Computed values

[r2SCAN+rVV10] CaInSe2 [P4/mmm]: states at the Fermi level = 0.28 per eV per atom